Simulation summary

When VOs [Pm-3m] (non-spin-polarized) is calculated with r²SCAN, the formation energy is -0.30 eV per atom.